formula & system & theory & remark & result \\
\hline
amorphous-phase ZnSnO3 & reaction Zn-O + H2 → Zn-H + H-O of one molecule with one Zn-O bond, one typical reaction site, bond length 1.99 Å, first shell of the attacked Zn: 4 O, of the leaving O: 4 Zn at 90°, 109° and 113° to the bond & PBE0-D3(BJ) on r²SCAN+rVV10 geometries & the same calculation in r2SCAN+rVV10 missed its lab check on reaction energies; a learned potential made the glass; other bonds change too; the search is unsure in glasses with a metal; reducing the cations instead may be far more favourable & energy change on reaction, starting from the free gas and the gas-free glass (negative when favoured) 0.77 eV \\
the reaction BH3* → BH2* + H* on Rh(111) precovered with 1.3 hfac per nm² & 1.57 nm² cell, hfac: hexafluoroacetylacetonate & rev-vdW-DF2 & not checked against measurements & Δ_rE for separately adsorbed species -0.06 eV \\